At the DFT (LDA) level, a sheet of WSeTe (two layers, turned 180°, Te over Se) shows a calculated band gap of 0.8 eV. According to DFT-PBE, Nb4Ta2C3N3 (No. 6) (1:1 superlattice) has a calculated band gap of 0.0 eV. In the lab, AlN (P63mc) shows a band gap of 6.02 eV (wurtzite, 298 K). According to DFT (LDA), wurtzite AlN (P63mc) has a calculated band gap of 4.0 eV. At the PBE+D3 level, CaCdCl4 (C2/m) shows a calculated band gap of 3.6 eV. According to DFT-r2SCAN, Sn2SiGe (P2/c) (2 + 2 superlattice) has a calculated band gap of 0.0 eV. At the WC level, BiSnCuPd (No. 156) shows a calculated band gap of 0.0 eV. At the HSE06@PBE level, an atomically thin sheet of ZrAsBr (two monolayers stacked with a 180° twist, arsenic above bromine) shows a calculated band gap of 1.8 eV. Experimentally, Sn (α) has a band gap of 0.0 eV (300 K, direct). According to DFT (LDA), bct elemental tin (No. 139) has a calculated band gap of 0.0 eV. At the HSE06@PBE level, calcite-type gallium orthoborate shows a calculated band gap of 6.0 eV. At the DFT (LDA) level, HfZrCo4 (F-43m) (1 + 1 superlattice) shows a calculated band gap of 0.0 eV. At the HSE06@PBE level, an atomically thin sheet of Sb2SeTe2 (two monolayers stacked with a 180° twist, tellurium above antimony) shows a calculated band gap of 0.6 eV. At the DFT-PBE level, TiHfLaKO6 (No. 25) (2:2 superlattice) shows a calculated band gap of 2.3 eV.